DFT results

According to HSE06, orthorhombic GaAlLi2K4P4 (I222, orthorhombic) (-0.75% isotropic strain within the (001) plane) has a calculated band gap of 2.5 eV.

According to HSE06, tetragonal SiGeS4 (I-4, tetragonal) (-1% isotropic strain within the (100) plane) has a calculated band gap of 3.7 eV.

According to HSE06, orthorhombic Cd2Zn2S2SeTe (Fmm2, orthorhombic) has a calculated band gap of 1.7 eV.

At the r2SCAN level, monoclinic Ti7HfB4N4 (Cm, monoclinic) (in the HfSn7B4N4 lattice) shows a calculated band gap of 0.0 eV.